Q: What does r2SCAN+U+rVV10 give for CrVF7 (C2221)?
A: The cell volume per atom is 11 Å3/atom.

Task: estimate the r2SCAN+U result for NiCr3O6 (Pc).
Answer: cell volume per atom 10 Å3/atom

Task: estimate the DFT-r2SCAN result for LaCoGa6 (P4/mmm).
Answer: cell volume per atom 18 Å3/atom

Task: estimate the r2SCAN+rVV10 result for Ga3P4 (P1) (no spin).
Answer: cell volume per atom 20 Å3/atom

Task: estimate the DFT-r2SCAN result for Fe3Co3Ir2 (Amm2).
Answer: cell volume per atom 12 Å3/atom

Task: estimate the DFT-r2SCAN result for BeThN2 (I-42d).
Answer: cell volume per atom 12 Å3/atom

Q: What does DFT-r2SCAN give for Au4ZrO4 (I-4m2)?
A: The cell volume per atom is 15 Å3/atom.

Q: What does r2SCAN+rVV10 give for InAlNbSe5 (P63mc)?
A: The cell volume per atom is 25 Å3/atom.

Task: estimate the DFT-r2SCAN result for Mn3Ni14Be8Si3 (P4/nmm).
Answer: cell volume per atom 10 Å3/atom

Task: estimate the DFT-r2SCAN result for Ga2Ge7 (P31m).
Answer: cell volume per atom 23 Å3/atom

Q: What does DFT-r2SCAN give for ScRhB (Cmcm)?
A: The cell volume per atom is 13 Å3/atom.

Task: estimate the r2SCAN+rVV10 result for GaHfSbO6 (P-31c).
Answer: cell volume per atom 13 Å3/atom

Task: estimate the DFT-r2SCAN result for BaY3InSi2 (Pm).
Answer: cell volume per atom 28 Å3/atom

Task: estimate the DFT-r2SCAN result for Zr2Mo3Si4 (Pnma).
Answer: cell volume per atom 16 Å3/atom

Task: estimate the r2SCAN+rVV10 result for Zr(HPO4)F2 (Pma2).
Answer: cell volume per atom 12 Å3/atom

Task: estimate the DFT-r2SCAN result for Cs2TeO3 (P-3m1).
Answer: cell volume per atom 27 Å3/atom